Computed values

[rev-vdW-DF2] reaction of adsorbed H2O with adsorbed O to form 2 adsorbed OH on aluminum-terminated Ni2Al3(10-11) (remark: this method missed its lab check): activation barrier from the separately adsorbed reactants = 0.12 eV
[HSE06 on r²SCAN geometries] extra Ir atom in organosilicate glass (SiCOH) with CH2 as a quarter of its bridges, net charge +1, Fermi energy at midgap, cell average over ground-state sites (remark: not checked against measurements; the glass is a bond-switching model): solution energy (against a free Ir atom) = -2.41 eV
[r²SCAN] Ir diffusion along the coincidence interface of Rh(111) with Al-terminated α-Al2O3(0001), matched at 3:1 surface cells, rotated by 30°, Al2O3 strained by -2.2% and -2.2% (remark: this method missed its lab check; an idealized interface; the cell's two interfaces act on each other across the thin layer): energy of the substitutional Ir above the most stable state of Ir there = 0.00 eV, energy of the pair of substitutional Ir and a vacancy on Rh sites above the most stable state of Ir there = 0.63 eV
[LAK on r²SCAN geometries] amorphous Ga-Zn-O with Ga:Zn = 1:1, O atom (bonded to 1 Ga and 2 Zn; 2.82 Å from the defect) at an O vacancy holding two H (charge 0; as two H on metals; the missing O was bonded to 2 Ga and 1 Zn; nearest metals Ga at 1.8 Å, Zn at 2.0 Å, Zn at 3.0 Å, Zn at 3.1 Å and Ga at 3.2 Å) (remark: such values missed their lab check; a learned potential made the glass; includes a lasting rearrangement of the glass): quadrupole coupling C_Q of ¹⁷O = 3.89 MHz
[r²SCAN+rVV10] a single Ti adatom on Pt(111) under 3% of biaxial compression (remark: the program warned about an electronic state): distance to the nearest Pt atom (at its lowest site) = 2.32 Å, height above the clean surface's outermost atom (at its lowest site) = 1.78 Å, Bader charge (at its lowest site) = 1.46 e, magnitude of its Hirshfeld spin moment (at its lowest site) = 0.00 μB, energy in the hcp hollow less that in the fcc hollow = -0.010 eV
[LAK ΔSCF on r²SCAN geometries] amorphous indium gallium zinc oxide with an atomic ratio of In:Ga:Zn = 1:3:2, O atom (neighbours Ga at 1.82 Å (which has 3 O), Ga at 1.91 Å (4 O), Zn at 1.96 Å (4 O); 2.69 Å from the defect) at an O vacancy with one H 2.2 Å away (charge -1; as H on metal; the missing O was bonded to 3 Ga; the metals nearest to the vacant site are Ga at 1.6 Å, Ga at 1.6 Å, Ga at 2.5 Å, Ga at 3.2 Å and Ga at 3.3 Å) (remark: not checked against measurements; a learned potential made the glass; metals trap two of the electrons, and in HSE06 such forms are almost never as stable as charge +1; without the cell's charged background, about 0.2 eV higher per unit of positive charge): core-level O 1s binding-energy shift (relative to its element's mean in the defect-free film) = -0.55 eV
[r²SCAN+rVV10] amorphous Al2O3 surface with 7.2 fluorine atoms per square nanometer, etch step HCl(g) → Cl (on 1 Al) + H (on 1 O), with the surface's O-Al and O-Al parted (HCl splitting its H-Cl bond, starting over Al and O), cell area 1.11 nm² (remark: one patch of a glass that a learned potential made; the surface is metastable, as it has a lower form): calculated gap of the thin slab with its surface states (before the step) = 4.48 eV, calculated gap of the thin slab with its surface states (at the transition state) = 4.52 eV
[ωB97M-V//ωB97X-D3(BJ)] the gas-phase dissociative ionization e⁻ + NbCl4(NEtMe) → NbCl4 + NEtMe⁺ (rearranged) + 2 e⁻ (remark: not checked against measurements): thermochemical threshold energy at 0 K = 7.56 eV
[HSE06] 2H-aluminum nitride, substitutional yttrium impurity at the aluminum site paired with an aluminum vacancy, charge q = -1, electron spin 1, symmetry ≈ Cs: net spin on all the Al atoms = 0.01 electrons, net spin on all the N atoms = 1.98 electrons, net spin on all the Y atoms = 0.00 electrons
[r²SCAN+rVV10] Na/MgO(100) (single adatom, bare surface) (remark: this method missed its lab check on barriers): hopping diffusion barrier in the easiest direction = 0.151 eV
[HSE06-D3(BJ)//r²SCAN+rVV10] (110) surface of CuCl, reaction Cu* + dmpe(g) → Cu(dmpe)* (dmpe = 1,2-bis(dimethylphosphino)ethane) at a top Cu atom (originally bonded to 3 Cl), 1.60 nm² supercell (remark: not checked against measurements; the whole slab distorted, so it may not be the real surface): reaction energy of the ligand's uptake = -2.91 eV
[PBEsol] clean GaN(10-10) slab, band of the antisymmetric C-H stretch of CH3 bonded to N (mixed with the symmetric C-H stretch of CH3 bonded to N; the 3rd highest in wavenumber of 3 such; one mode per cell) at the reacting site after the step Hf(NMe2)4 → Hf(NMe2)3* + NMe2*, 1.0 nm² surface cell (remark: not checked against measurements; the product may have lower forms): infrared intensity (per cell, field normal to the surface) = 5.3 km/mol
[binary-encounter-Bethe (BEB) theory on G0W0 levels//ωB97X-D3(BJ)] gaseous Y(OMe)2, name: dimethoxoyttrium (remark: not checked against measurements): peak total electron-impact ionization cross section = 15.6 Å², electron energy at the peak of the ionization cross section = 72 eV
[rev-vdW-DF2//r²SCAN+rVV10] β-ZrF4(100) with one extra ZrF4 unit, reaction Zr* + 4 F* + 2 HBr(g) → ZrF2Br2(g) + 2 HF(g) at the added Zr atom (originally bonded to 6 F), 1.54 nm² supercell (remark: r2SCAN+rVV10 missed its lab check on which materials etch): overall reaction energy per atom removed = 1.79 eV
[PBEsol] hexagonal Ru (ruthenium) in P63/mmc, foreign Co atom on the (0001) crystal face, unreconstructed vicinal (01-19) surface, close-packed A-type step (square microfacet), alternating A and B steps, average terrace width 10.5 Å, one Co per 8.1 Å of step length, Co adatom at an fcc hollow site on the terrace (remark: not checked against measurements; on a coarse k-mesh): energy above its best site as an adatom on the terrace = 0.26 eV
[PBEsol with spin–orbit coupling + Landauer transport] Al at the Σ5 (310)[001] symmetric tilt grain boundary in bcc W, substituting for W, 6.3 solute atoms per nm² (remark: the same calculation in r2SCAN missed its lab check on pure metals' clean boundaries; the solute changed the boundary's structure; may not be converged): specific resistance added to the clean boundary's = 1.38 fΩ m², specific resistance = 2.62 fΩ m², mean electron reflection probability = 67.9 %, Landauer conductance per area = 0.2592 ×10¹⁵ S/m²
[r²SCAN+rVV10] amorphous SiO2 slab terminated with OH at an areal density of 4.1 nm⁻², etch step (*O)SiF3 + Cl2(g) → *OCl + SiClF3(g) (Cl2 breaking the last Si-O back bond; once the site has reacted with 1 HF), reaction site: Si, initial bonds to F: 1.56, 1.57 and 1.58 Å, to O: 1.59 Å, bond broken: 1.59 Å, cell area: 1.45 nm² (remark: this method missed its lab check on barriers; a lower path may exist; one patch of a glass that a learned potential made; one site of one small amorphous model; the surface is metastable, as it has a lower form): activation barrier (from the adsorbed state) = 3.37 eV, transition-state energy (relative to the separated reactants) = 2.95 eV, reverse barrier (from the adsorbed products) = 1.91 eV, overall barrier (largest rise from any state to a later one, desorption included) = 3.37 eV
[r²SCAN+rVV10//rev-vdW-DF2] the reaction Rh(EtCp)(chd)* + O* → Rh(cyclo[C(CHCH3)CHCHCHCH])(chd)* + OH* on Rh(211) precovered with 7.9 O per nm², 1.78 nm² cell, chd: 1,3-cyclohexadiene (remark: the same calculation in rev-vdW-DF2 missed its lab check on clean surfaces' barriers; the layer rearranges into a higher form than its reference, and a lower one may exist; the slab's lower magnetic state isn't used; the clean surface's cell may differ in width; it binds differently on the clean surface): energy of the transition state less that on the clean surface, both relative to the gas = 1.82 eV
[transition-state theory with Eckart tunneling on r²SCAN-D4//ωB97X-D3(BJ)] the gas-phase protolysis Mo(CH2CHCH2)4 + HCOOH → Mo(CH2CHCH2)3(HCOO) + CH3CHCH2 (remark: the same calculation in ωB97M-V missed its lab check on rates; part of the path wasn't followed, so the barrier may be higher): log10 of the rate constant in cm³ molecule⁻¹ s⁻¹ (100 °C, high-pressure limit) = -25.0, log10 of the rate constant in cm³ molecule⁻¹ s⁻¹ (200 °C, high-pressure limit) = -22.7, log10 of the rate constant in cm³ molecule⁻¹ s⁻¹ (300 °C, high-pressure limit) = -21.2, log10 of the rate constant in cm³ molecule⁻¹ s⁻¹ (400 °C, high-pressure limit) = -20.1
[HSE06] beta-gallium oxide, substitutional lithium impurity at the gallium site paired with a substitutional nitrogen impurity at the oxygen site, charge +1, spin 1, on the Ga site with 4 O at a mean 1.84 Å and the O site with 3 Ga at a mean 1.91 Å, about C1 symmetry, nucleus: Ga with 4 O at 1.83 to 1.85 Å, 3.99 Å from the atom with the most spin (remark: the isotropic part lacks core polarization): principal ⁶⁹Ga hyperfine value (smallest in size) = 4.13 MHz, principal ⁶⁹Ga hyperfine value (middle in size) = 4.55 MHz, principal ⁶⁹Ga hyperfine value (largest in size) = 6.43 MHz
[r²SCAN+rVV10] O dangling bond (backed by one Si) with added H near the interface of amorphous SiO2 on monolayer MoS2, 0.5 Å from interface 1 on the amorphous SiO2 side (remark: one site in one model; includes a wider rearrangement of the stack; a lower structure may be missing; the same calculation in HSE06 missed its lab check): binding energy (positive if bound) relative to a free H atom (charge 0 before and after) = 4.86 eV, binding energy (positive if bound) relative to a free H atom (Fermi level at the VBM of monolayer MoS2) = 4.06 eV
[r²SCAN] amorphous indium gallium zinc oxide with an atomic ratio of In:Ga:Zn = 3:2:1, O atom (bonded to 1 In and 2 Ga; 2.97 Å from the defect) at an O vacancy holding one H (charge -1; as H on metal; the missing O was bonded to 1 In, 1 Ga and 1 Zn; nearest metals In at 1.7 Å, Ga at 1.8 Å, Ga at 2.7 Å, Ga at 3.1 Å and In at 3.7 Å) (remark: not checked against measurements; a learned potential made the glass; metals trap two of the electrons, and in HSE06 such forms are almost never as stable as charge +1; includes a lasting rearrangement of the glass; without the cell's charged background, about 0.2 eV higher per unit of positive charge; with the core hole its sign may differ): initial-state O 1s binding-energy shift (relative to its element's mean in the defect-free film) = 0.17 eV, initial-state O 1s binding-energy shift (relative to the same atom without the defect) = 0.26 eV
[HSE06 ΔSCF] amorphous Al2O3 on amorphous In3GaZn2O8, In atom (bonded to 5 O at 2.00 to 2.36 Å; 2.2 Å from the defect's centre; 0.2 Å into the amorphous Al2O3 from the interface) at an O vacancy (charge +2; 1.1 Å into the amorphous In3GaZn2O8 from the interface) in a stack (remark: atoms' shifts narrowly missed their lab check; one small model of the interface; includes a wider rearrangement of the stack; includes this model's interface dipole): core-level In 3d binding-energy shift (relative to the mean line inside the amorphous In3GaZn2O8 without the defect) = 1.05 eV
[PBEsol on HSE06 geometries] cubic gallium phosphide, substitutional chromium impurity at the gallium site, 0 charge state, S = 3/2, near-C3v symmetry: net spin on all the Cr atoms = 2.99 electrons, net spin on all the Ga atoms = 0.18 electrons, net spin on all the P atoms = -0.17 electrons